Simulation summary

Formula & Space group & Method & Theoretical smallest direct gap [eV] \\
\hline
KAl$_2$F$_7$ & I4/mmm & HSE06 hybrid DFT & 7.53 \\
CrF$_3$ & R-3c & DFT (PBE) & 1.75 \\
SnSeS & P6$_3$mc & r2SCAN+rVV10 & 1.34 \\
Na4SiS4 & P42/nmc & DFT (PBE) & 2.66 \\